Computed values

At the PBEsol on HSE06 geometries level, a Mg_B-Mg_B pair in BN [F-43m] (charge 0, spin 1, about C2v symmetry, nucleus: B with 4 N at 1.47 to 1.59 Å, 1.47 Å from the atom with the most spin, mean of 2 alike) (remark: probably depends on the cell's size; a mean over unlike nuclei or directions) shows an isotropic ¹¹B hyperfine coupling constant of -5.56 MHz, an A_dip(¹¹B) (A∥ = A_iso + 2A_dip) of 0.86 MHz and a Voronoi spin population of the atom of 0.002 electrons.